1. SrPbHf2O6 [Pmm2]: PBE average volume per atom 14.3 Å3/atom
2. Ta2Se5 [Cmmm], at 1 GPa: SevenNet-l3i5 (machine-learned potential) average volume per atom 27.7 Å3/atom